* CaMgW2O8 [I-4]: GGA-PBEsol (remark: doubtful: the cell and its end members may not have kept one structure) CaWO₄–MgWO₄ mixing energy (I41/a endmembers as reference) 17.78 meV atom⁻¹